{"formula": "a-HfO2 with a surface OH coverage of 6.7 per nm²", "case": "H2O adsorbed on a full inhibitor layer of 2,2,6,6-tetramethyl-3,5-heptanedione (enol) (bound by Hthd + OH* → C11H19O2* + H2O; 1.7 per nm²), 1.19 nm² cell", "xc": "transition-state theory on rev-vdW-DF2//r²SCAN+rVV10", "remark": "r2SCAN+rVV10 missed its lab check on layers' densities and losses; one patch of a glass that a learned potential made", "kB T² d ln k_des/dT for molecular desorption at 250 °C [eV]": 0.91, "log10 of the first-order rate constant for molecular desorption in s⁻¹ at 150 °C": 6.0, "log10 of the first-order rate constant for molecular desorption in s⁻¹ at 250 °C": 8.1, "log10 of the first-order rate constant for molecular desorption in s⁻¹ at 350 °C": 9.5, "log10 of the first-order rate constant for molecular desorption in s⁻¹ at 450 °C": 10.5}
{"formula": "pristine W(110)", "case": "tricarbonyl(cycloheptatriene)molybdenum adsorbed on a full inhibitor layer of aniline (bound by aniline → C6H6N* + ½ H2; 2.7 per nm²), less one molecule per cell,, 1.48 nm² cell", "xc": "transition-state theory on rev-vdW-DF2//r²SCAN+rVV10", "remark": "not checked against measurements; with estimated vibrations", "kB T² d ln k_des/dT for molecular desorption at 250 °C [eV]": 1.33, "log10 of the first-order rate constant for molecular desorption in s⁻¹ at 150 °C": 5.7, "log10 of the first-order rate constant for molecular desorption in s⁻¹ at 250 °C": 8.8, "log10 of the first-order rate constant for molecular desorption in s⁻¹ at 350 °C": 10.8}